We ran PBEsol on HSE06 geometries on the Ca(Al)-Zn(Al) complex in 2H-aluminum nitride (charge 0, spin 1, about C1 symmetry, nucleus: Al with 4 N at 1.86 to 1.90 Å, 1.9 Å from the atom with the most spin, the lower in isotropic coupling's size of 2 such) (remark: the isotropic part lacks core polarization) and found that its ²⁷Al Fermi contact coupling A_iso is -8.51 MHz and its ²⁷Al anisotropic hyperfine constant b (A∥ = a + 2b) is 0.24 MHz. We ran DD-PBE0 on HSE06 geometries on Zr on Al's site next to interstitial H in α-Al2O3 (R-3c) (charge -2, spin 1, about C3 symmetry, nucleus: Al with 6 O at 1.84 to 1.98 Å, 4.77 Å from the atom with the most spin, mean of 3 alike) (remark: the isotropic part lacks core polarization) and found that its ²⁷Al Fermi contact coupling A_iso is 4.16 MHz and its ²⁷Al anisotropic hyperfine constant b (A∥ = a + 2b) is 0.27 MHz. We ran r2SCAN on HSE06 geometries on the Al(Hf)-F(O) complex in o-hafnium oxide (Pca21, No. 29) (charge +1, spin 1/2, on the O site with 3 Hf at a mean 2.10 Å, about C1 symmetry, nucleus: Al with 5 O at 1.88 to 1.98 Å, part of the defect, 1.89 Å from the atom with the most spin) (remark: a lower, rearranged state exists; the electron may be partly the host's own; the isotropic part lacks core polarization) and found that its ²⁷Al Fermi contact coupling A_iso is -31.1 MHz and its ²⁷Al anisotropic hyperfine constant b (A∥ = a + 2b) is 0.61 MHz.